Simulation summary

TM predicts that the (010) surface plane of CrPdO4 (space group Cmmm, #65) (slab thickness = 9.5 Å) (remark: doubtful: it includes the strain energy of another functional's geometry) has a surface energy σ of 1.09 J/m2.
MACE-MPA-0 (machine-learned potential) predicts that Ni2Pd2Pt2Fe4CoMn (space group Pm, #6) has a G_VRH of 64.13 GPa, an aggregate Young's modulus Y (VRH) of 170.8 GPa, a highest Γ-point phonon frequency of the simulation cell of 239.8 cm^-1, a ΔE_mix vs. Pm MnCoFe6Pd2Ni2 and Pm MnCoPt6Pd2Ni2 of -15.44 meV per atom, a Poisson's ratio (Hill) of 0.331 and a longitudinal acoustic velocity (polycrystalline average) of 4.809 km s⁻¹.
HSE06 hybrid DFT gives Co_Pd (12-fold site) in Pd5La3Si (space group C2/m, #12) (1/20 substitution) (remark: doubtful: it includes the strain energy of another functional's geometry) a substitutional energy of 1.15 eV.
PET-OMAD-S (machine-learned potential) predicts that Hf6In2N (space group P-3m1) has a cell volume per atom of 19.0 Å³/atom.
mBEEF predicts that Zr_Hf in Cr3WHf2 (space group R-3m, #166) (12.5% Zr doping) has a DOS within ~0.4 eV of EF of 0.703 states/eV per atom.
r2SCAN meta-GGA predicts that the (101) surface plane of silver(II) fluoride (AgF2) (space group I4/mcm, #140) (slab thickness = 6.1 Å) has an average nearest-neighbor distance of 2.050 Å, a height difference between the highest and lowest nuclei in the film of 5.156 Å and a minimum distance between any two atoms of 2.035 Å.
r2SCAN meta-GGA gives a film, in (001) orientation, of Bi3In2Ca2 (approximately 10 Å in thickness, {0001}-oriented in the parent hexagonal frame, gallium in place of the outermost indium) a DOS within ~0.2 eV of EF of 0.463 states/eV per atom.
DFT (PBEsol) predicts that GaInSrBaO5 (space group Cm, #8) has an effective mass of electrons of 0.28 mₑ.